crystal & space group & theory & result \\
\hline
Zn5AuCa2 & #63 & r2SCAN & mean Bader charge (Ca) 1.41 e; mean Bader charge (Au) -1.34 e; mean Bader charge (Zn) -0.30 e \\
Ag2As2Se5 & C2/m & r²SCAN+rVV10 & mean Bader charge (Ag) 0.39 e; mean Bader charge (As) 0.53 e; mean Bader charge (Se) -0.37 e \\
CoK2Cl4 & #14 & r²SCAN+U+rVV10 & mean Bader charge (K) 0.87 e; mean Bader charge (Co) 1.22 e; mean Bader charge (Cl) -0.74 e \\
Ag3Hf2 & #129 & r2SCAN & mean Bader charge (Hf) 1.18 e; mean Bader charge (Ag) -0.77 e \\